Compound & Space group & Method & Result \\
\hline
Zn4La2GeSi3 & P-4m2, No. 115 & r²SCAN & electric field gradient Vzz at La 3.01 ×10²¹ V/m²; (Vxx − Vyy)/Vzz at the La site 0.20; magnitude of e²qQ/h at the La site 15.0 MHz; highest La NQR frequency 3.20 MHz; electric field gradient Vzz at Ge -12.4 ×10²¹ V/m²; (Vxx − Vyy)/Vzz at the Ge site 0.00 \\
Sn5PtCa3 & P-62m, No. 189 & r²SCAN & N_3d(EF) of Ca in states/(eV·Ca atom) 0.23; N_5d(EF) of Pt in states/(eV·Pt atom) 0.37; N_5s(EF) of Sn in states/(eV·Sn atom) 0.099; N_5p(EF) of Sn in states/(eV·Sn atom) 0.31 \\
Al2Pd7Ca3 & R-3m, No. 166 & r²SCAN & ΔEf -0.8 eV atom⁻¹ \\
Sm2K3SbTe6 & C2/m, No. 12 & r²SCAN+rVV10 shifted to the HSE06 gap & index of refraction at 589 nm for light polarized perpendicular to the ab-plane 2.92; refractive index na at 589 nm 3.54; refractive index nb at 589 nm 3.54 \\
Mn2ZnK3F9 & P-3m1, No. 164 & r²SCAN+U & magnetic moment 0.0 μB per atom \\
PtRhHf2 & Cmcm, No. 63 & r²SCAN & ΔEf -1.1 eV atom⁻¹ \\
Fe2Rh3Pd2 & Cmmm & r²SCAN & average Bader charge of Fe 0.63 e; average Bader charge of Rh -0.20 e; average Bader charge of Pd -0.33 e \\
PuY3Rb4O8 & R-3m, No. 166 & r²SCAN+U & average Bader volume of Rb 23.3 Å³; average Bader volume of Y 13.0 Å³; average Bader volume of Pu 18.6 Å³; average Bader volume of O 16.1 Å³ \\
Zn3MnSc2 & P63/mmc, No. 194 & r²SCAN & bulk modulus B0 86 GPa \\
Rh4La2CaSb3 & P-4m2, No. 115 & r²SCAN & average Bader volume of Ca 12.7 Å³; average Bader volume of La 22.9 Å³; average Bader volume of Rh 22.6 Å³; average Bader volume of Sb 24.1 Å³ \\
heazlewoodite-type trinickel diselenide & - & r²SCAN & average Bader volume of Ni 11.8 Å³; average Bader volume of Se 19.4 Å³ \\
SrK4P2S8 & Ibam, No. 72 & r²SCAN+rVV10 shifted to the HSE06 gap & refractive index na at 589 nm 2.06; refractive index nb at 589 nm 2.11; n (E ∥ c, λ = 589 nm) 2.06 \\